DFT results

Task: estimate the rev-vdW-DF2 result for volume diffusion of sulfur in copper (remark: the same calculation in r2SCAN missed its lab check).
Answer: E_m(S_Cu–V_Cu) 0.69 eV